DFT results

With PBEsol, we obtain for a (11-20)-oriented surface of TiP-type HfAs (film thickness 5.6 Å) an avg. NN distance rNN of 2.563 angstrom, a film thickness (nucleus to nucleus) of 4.176 angstrom and a minimum interatomic distance of 2.510 angstrom.
Calculations on a (11-20) film of Sc2Al (about 7 Å thick, with Mg for the outermost Sc) with PBE yield an avg. NN distance rNN of 2.901 angstrom, a thickness t measured between outermost atomic centres of 5.182 angstrom and a substituent–host NN distance in the slab of 2.904 angstrom.
With PBE, we obtain for a (001)-oriented surface of orthorhombic NiFeCeSi (space group Cmcm) (film thickness 6.0 Å) (remark: doubtful) an avg. NN distance rNN of 2.417 angstrom, a film thickness (nucleus to nucleus) of 4.114 angstrom and a minimum interatomic distance of 2.242 angstrom.
With PBEsol, we obtain for a (100)-oriented surface of tetragonal MgHg2S2Se (space group I-4m2) (film thickness 4.2 Å) an avg. NN distance rNN of 2.450 angstrom, a film thickness (nucleus to nucleus) of 3.013 angstrom and a minimum interatomic distance of 2.383 angstrom.
With PBEsol, we obtain for a (110)-oriented surface of rock-salt TaC (space group Fm-3m) (film thickness 7.9 Å) an avg. NN distance rNN of 2.143 angstrom, a film thickness (nucleus to nucleus) of 6.314 angstrom and a minimum interatomic distance of 2.083 angstrom.
Calculations on the (001) surface of BaSn (space group Cmcm) (18.9 Å film) with PBE yield an avg. NN distance rNN of 3.308 angstrom, a film thickness (nucleus to nucleus) of 16.98 angstrom and a minimum interatomic distance of 2.919 angstrom.
Calculations on an isolated sheet of trigonal SnHgSe3 (space group P3m1) (3-layer-thick film) with PBE+D3(BJ) yield an avg. NN distance rNN of 2.724 angstrom, a thickness t measured between outermost atomic centres of 25.06 angstrom and a mean interlayer distance of 9.254 angstrom.
Calculations on a sheet of CeLaTe6 (space group Amm2) (1 layer) with PBE+D3(BJ) yield an avg. NN distance rNN of 3.160 angstrom, a thickness t measured between outermost atomic centres of 9.198 angstrom and a unit-cell edge length a of 4.374 angstrom.
With PBEsol, we obtain for the (0001) surface of NiSi2 (space group P-3m1) (21.2 Å film) an avg. NN distance rNN of 2.358 angstrom, a film thickness (nucleus to nucleus) of 19.54 angstrom and a minimum interatomic distance of 2.319 angstrom.
With PBEsol, we obtain for a (100)-oriented surface of monoclinic ordered TiSi0.5Ge0.5 (space group C2/m) (film thickness 8.7 Å) an avg. NN distance rNN of 2.609 angstrom, a film thickness (nucleus to nucleus) of 6.707 angstrom and a minimum interatomic distance of 2.594 angstrom.
With PBEsol, we obtain for a (001)-oriented surface of tetragonal Nb2ZrCN2 (space group I4/mmm) (film thickness 6.7 Å) an avg. NN distance rNN of 2.157 angstrom, a film thickness (nucleus to nucleus) of 4.618 angstrom and a minimum interatomic distance of 2.063 angstrom.
With PBE, we obtain for a (001)-oriented surface of rock-salt AgCl (film thickness 14.0 Å) an avg. NN distance rNN of 2.781 angstrom, a film thickness (nucleus to nucleus) of 11.36 angstrom and a minimum interatomic distance of 2.747 angstrom.
With PBEsol, we obtain for a (110)-oriented surface of orthorhombic ordered Sc0.25In0.25Al0.5N (space group Imma) (film thickness 6.5 Å) an avg. NN distance rNN of 2.078 angstrom, a film thickness (nucleus to nucleus) of 4.621 angstrom and a minimum interatomic distance of 1.981 angstrom.
Calculations on a (001)-oriented surface of monoclinic TaGeSi (space group C2) (film thickness 13.3 Å) with PBEsol yield an avg. NN distance rNN of 2.566 angstrom, a film thickness (nucleus to nucleus) of 11.96 angstrom and a minimum interatomic distance of 2.523 angstrom.
With PBEsol, we obtain for a (0001)-oriented surface of hexagonal BiNa3 (space group P63/mmc) (film thickness 4.8 Å) an avg. NN distance rNN of 3.101 angstrom, a film thickness (nucleus to nucleus) of 3.079 angstrom and a minimum interatomic distance of 3.079 angstrom.
With PBE, we obtain for a (110)-oriented surface of tetragonal Al2AgCo (space group P4/mmm) (film thickness 8.2 Å) an avg. NN distance rNN of 2.520 angstrom, a film thickness (nucleus to nucleus) of 6.295 angstrom and a minimum interatomic distance of 2.353 angstrom.
With PBE, we obtain for a (110)-oriented surface of orthorhombic SnTiTe4 (space group Imma) (film thickness 5.7 Å) an avg. NN distance rNN of 2.719 angstrom, a film thickness (nucleus to nucleus) of 4.637 angstrom and a minimum interatomic distance of 2.592 angstrom.
With PBE, we obtain for a (100)-oriented surface of tetragonal Fe2SrAs2 (space group I4/mmm) (film thickness 7.9 Å) an avg. NN distance rNN of 2.518 angstrom, a film thickness (nucleus to nucleus) of 6.542 angstrom and a minimum interatomic distance of 2.325 angstrom.
Calculations on a (100)-oriented surface of orthorhombic ordered In0.8Ga0.2Sb (space group Imm2) (film thickness 9.1 Å) with PBEsol yield an avg. NN distance rNN of 2.742 angstrom, a film thickness (nucleus to nucleus) of 7.612 angstrom and a minimum interatomic distance of 2.634 angstrom.
With PBEsol, we obtain for a (100)-oriented surface of tetragonal VTiO4 (space group I-4m2) (film thickness 5.6 Å) an avg. NN distance rNN of 1.837 angstrom, a film thickness (nucleus to nucleus) of 4.564 angstrom and a minimum interatomic distance of 1.738 angstrom.
Calculations on a film with its surfaces parallel to the (11-20) planes of ordered In0.5Al0.5P (around 8 Å thick, {110} surface in the parent cubic setting, substitutional Sb on the outermost P sites) with PBE yield an avg. NN distance rNN of 2.433 angstrom, a thickness t measured between outermost atomic centres of 7.695 angstrom and a substituent–host NN distance in the slab of 2.638 angstrom.
With PBE, we obtain for a (001)-oriented surface of rock-salt LaSb (space group Fm-3m) (film thickness 16.4 Å) an avg. NN distance rNN of 3.236 angstrom, a film thickness (nucleus to nucleus) of 13.18 angstrom and a minimum interatomic distance of 3.181 angstrom.
With PBE, we obtain for the (11-20) surface of Si2CGe (space group R3m) (7.1 Å film) an avg. NN distance rNN of 2.008 angstrom, a film thickness (nucleus to nucleus) of 6.538 angstrom and a minimum interatomic distance of 1.823 angstrom.
Calculations on a (11-20)-oriented surface of hexagonal ordered Hf0.5Zr0.5 (space group P-6m2) (film thickness 12.9 Å) with PBE yield an avg. NN distance rNN of 3.068 angstrom, a film thickness (nucleus to nucleus) of 10.98 angstrom and a minimum interatomic distance of 3.003 angstrom.
Calculations on a (11-20)-oriented surface of rhombohedral InGaAsBi (space group R3m) (film thickness 8.8 Å) with r2SCAN yield an avg. NN distance rNN of 2.564 angstrom, a film thickness (nucleus to nucleus) of 7.432 angstrom and a minimum interatomic distance of 2.420 angstrom.
Calculations on a (100)-oriented surface of tetragonal ordered Ta0.5Nb0.5Se4 (space group P422) (film thickness 12.0 Å) with PBE yield an avg. NN distance rNN of 2.599 angstrom, a film thickness (nucleus to nucleus) of 9.838 angstrom and a minimum interatomic distance of 2.509 angstrom.
With PBE, we obtain for a (010)-oriented surface of orthorhombic CoVSi (space group Pnma) (film thickness 5.3 Å) an avg. NN distance rNN of 2.295 angstrom, a film thickness (nucleus to nucleus) of 3.996 angstrom and a minimum interatomic distance of 2.230 angstrom.
Calculations on a film with its surfaces parallel to the (001) planes of AlAu (around 12 angstroms thick, outermost aluminum swapped out for cadmium) with PBEsol yield an avg. NN distance rNN of 2.591 angstrom, a thickness t measured between outermost atomic centres of 11.80 angstrom and a substituent–host NN distance in the slab of 2.773 angstrom.
With PBE, we obtain for a (110)-oriented surface of tetragonal ordered HfTa0.5Nb0.5C2 (space group P4/mmm) (film thickness 6.8 Å) an avg. NN distance rNN of 2.220 angstrom, a film thickness (nucleus to nucleus) of 4.618 angstrom and a minimum interatomic distance of 2.103 angstrom.
Calculations on a (0001)-oriented surface of trigonal BiAlV (space group P3112) (film thickness 4.8 Å) with PBE yield an avg. NN distance rNN of 2.562 angstrom, a film thickness (nucleus to nucleus) of 3.556 angstrom and a minimum interatomic distance of 2.253 angstrom.
Calculations on a (11-20)-oriented surface of rhombohedral ordered CdSe0.5Te0.5 (space group R3m) (film thickness 8.9 Å) with PBEsol yield an avg. NN distance rNN of 2.644 angstrom, a film thickness (nucleus to nucleus) of 7.499 angstrom and a minimum interatomic distance of 2.587 angstrom.
With r2SCAN, we obtain for a (110)-oriented surface of B3 AlSb (film thickness 4.4 Å) an avg. NN distance rNN of 2.614 angstrom, a film thickness (nucleus to nucleus) of 2.719 angstrom and a minimum interatomic distance of 2.614 angstrom.